DFT results

- Si2H6 adsorbed on fluorinated bixbyite Y2O3(111), with 3.1 bridging F per nm², coverage 0.52 per nm², intact: r2SCAN+rVV10 ΔE_vac on adsorption 0.45 eV